Computed values

SrCaSn$_6$ (R$\bar{3}$m); r2SCAN; N(E$_F$) with SOC 0.41 per eV per atom